Computed values

compound; symmetry; theory; remark; net magnetic moment μ [μB per atom]
Cs2ScInF6; Fm-3m; r2SCAN+rVV10; -; 0.0
Ga8SiO14; Pmc21; r²SCAN; -; 0.0
PtTe2; P-3m1; optB86b-vdW; -; 0.0
InAl2N3; Cmc21; HSEsol; -; 0.0
Sc9Ga3O2; P-3m1; r²SCAN; -; 0.3
AgClF; C2/c; HSE; -; 0.0
Ba3CoO5; I4/mcm; r²SCAN; the magnetic order is undecided; 0.6
Cs3LaSb2O6; P-3m1; r2SCAN+rVV10; -; 0.0
NbRu3C; Pm-3m; r²SCAN; -; 0.0
BaTa2O6; Pbam; HSE; -; 0.0
MgCdSe2; P-4m2; r²SCAN; -; 0.0
perovskite BaZrS3; -; r2SCAN+rVV10; -; 0.0
3R-CuAlO2; -; r2SCAN+U; -; 0.0
Sc4GaS3; C2/m; r²SCAN; -; 0.0
Cu2ZrTe3; C2/m; GGA-PBEsol; -; 0.0
Zn2MoO4(TeO3); P21; HSE; -; 0.0
Ag2GeSe2S; Cmc21; HSE06+D3; -; 0.0
Li2MgSiS4; Pmn21; r2SCAN+rVV10; -; 0.0
SiPN3; Cc; r²SCAN; -; 0.0
BaMo3O10; P21/c; r2SCAN+U; -; 0.0
MgMnO4; Cmcm; r²SCAN; -; 0.2
Cd5SeS4; I-4; r²SCAN; -; 0.0
TaMo5; C2/m; r2SCAN+rVV10; -; 0.0
Dy2CdTe4; Fd-3m; r2SCAN+rVV10; 4f moments left out; 0.0
alpha-Sr2Cu(BO3)2; -; r2SCAN+U; the magnetic order is undecided; 0.1
BiP5; P21/m; r²SCAN; -; 0.0
OsTe2; Pnnm; r²SCAN; -; 0.0
Sr2SnS4; Pnma; HSE; -; 0.0
Cu2SiS3; Cmc21; r2SCAN+rVV10; -; 0.0
antiperovskite Mn3PdN; Pm-3m; r²SCAN; -; 0.0
Tb6DyTe8; Fm-3m; r2SCAN+rVV10; 4f moments left out; 0.0
CsGaBr4; Pnma; r²SCAN; -; 0.0